Computed values

The Ge(Si) defect in tetragonal Co3NiSi8 in No. 139 (dopant: Ge, 6.25%) was studied in PBEsol, where its electronic density of states near the Fermi level (within about 0.4 eV) equals 0.258 states/eV per atom. orthorhombic MnCoP in No. 62 was studied in r2SCAN, where its electronic density of states near the Fermi level (within about 0.4 eV) equals 0.311 states/eV per atom, its electron spin polarization in an energy window around EF equals -27.25 % and its maximum local spin moment equals 2.967 μ_B.